Simulation summary

triclinic C14H4Se12 (space group P-1) by HSEsol+SOC → calculated band gap 1.6 eV
TiNiSi-type MnCoSi, (001) plane strained biaxially by +2% by MS1 → magnetic moment 1.3 μB per atom
orthorhombic Au1 F2 (space group Cmce) by rMGGAC (remark: doubtful: a missing or small moment may come from starting with too little spin, or none) → density of states within about 0.2 eV of the Fermi level 0.441 states/eV per atom
monoclinic As7 Bi1 S12 (space group Pm), (010) plane strained biaxially by +0.8% by r²SCAN+D3(BJ) → energy relative to the unstrained cell 0.342 meV/atom, mean in-plane stress, positive in tension 0.304 GPa
wurtzite-derived beta-CuGaO2, -2.4% strain along the [001] axis, no transverse cell relaxation by DFT (r2SCAN) → mean distance to the nearest neighbour 1.875 Å, shortest distance from O to its first shell of neighbours 1.843 Å, longest distance from O to its first shell of neighbours 2.166 Å
triclinic C7H7NO3S (space group P-1) by r²SCAN+D3(BJ) → longest distance from N to its first shell of neighbours 1.230 Å
ZrSnS2Se2 (space group P-3m1) by rev-vdW-DF2 → formation energy -1.0 eV per atom
orthorhombic Al1 Cu3 Ti1 (space group Cmcm) by hybrid DFT (HSE06) → volume 13 Å³ per atom
triclinic C14H6Br2O2 (space group P-1), under an applied pressure of 8 GPa by r²SCANh → calculated smallest direct gap 1.554 eV
hexagonal Cr1 Ge1 Ni1 (space group P63/mmc) by DFT (PBEsol) (remark: not the ground state) → volume 12 Å³ per atom
monoclinic Cr3 Pt7 (space group C2/m) by DFT (PBEsol) → volume 14 Å³ per atom
tetragonal Co2 Pd1 Pt1 (space group P4/mmm), [001] axis strained uniaxially by -0.5% by hybrid DFT (HSE06) → calculated band gap 0.0 eV
rhombohedral Cu1 Ga1 O6 Si2 (space group R3), under an applied pressure of 10 GPa by WC → calculated smallest direct gap 0.835 eV
trigonal F6 Li2 Sn1 (space group P-31m) by DFT (PBEsol) → density 4.221 g/cm³, mean distance to the nearest neighbour 1.997 Å, lattice constant a 4.954 Å, lattice constant c 4.564 Å, mean distance from the Sn site to its 6 nearest neighbours 1.994 Å; vs lab value: a = 4.95, c = 4.56 Å (α, Li2ZrF6 type, low-temperature phase)
cubic Na3SbSe4, under an applied pressure of 3 GPa by HSE06@PBE → calculated smallest direct gap 1.625 eV
tetragonal Bi2 F2 O1 Sr2 Ti2 (space group I4/mmm) by DFT (PBEsol) → density of states within about 0.2 eV of the Fermi level 0.381 states/eV per atom
tetragonal Ga1 In1 Mg1 Te4 (space group I-4) by DFT (PBEsol) → hole mass (harmonic mean over directions) 0.239 m_e
cubic Laves phase TiCr2, [111] axis strained uniaxially by -2.4% by MGGAC (remark: doubtful: the k-mesh, or the interpolation on it, may be too coarse) → density of states within about 0.2 eV of the Fermi level 0.475 states/eV per atom
rhombohedral Cd1 Se4 Te1 Zn4 (space group R3m), (0001) plane strained biaxially by +1% by DFT (PBEsol) → volume 25 Å³ per atom
monoclinic C1 Co1 Mn1 Si2 Y2 (space group Cm), [001] axis strained uniaxially by -2% by DFT (PBEsol) → volume 15 Å³ per atom
monoclinic Br4 I1 Tl5 (space group C2/m), (001) plane strained biaxially by +1.5% by hybrid DFT (HSE06) → calculated band gap 2.8 eV
HgSnSTe (space group I-4m2) by SG4 → formation energy -0.2 eV per atom
LiZrPdAl (space group P4/nmm) by DFT (r2SCAN) → density 5.916 g/cm³, mean distance to the nearest neighbour 2.761 Å
rhombohedral Ir1 Li1 O6 Si2 (space group R3) by CHGNet 0.3.0 (machine-learned potential) → volume 9 Å³ per atom